DFT results

## Ru grown on Ru(10-15) by thermal ALD from alternating Ru(C6H6)(chd) and N2H4 pulses, doses: 10 Pa for 2 s then 100 Pa for 10 s, with 5 s purges, chd: 1,3-cyclohexadiene
a mean-field microkinetic model on r2SCAN+rVV10//rev-vdW-DF2 (worse than guessing on published processes) results
remark: this model missed its lab check; every site acts as a step edge in the model; the precursor already loosens a ligand as it lands; the model has no sink for the precursor's carbon, so any that stays limits growth; no growth of Ru, with solid C favoured; that may be false, as this functional puts deposition too far uphill
net Ru loading per cycle at T = 100 °C: 0.00 atoms/nm²
net Ru loading per cycle at T = 200 °C: 0.00 atoms/nm²
net Ru loading per cycle at T = 300 °C: 0.00 atoms/nm²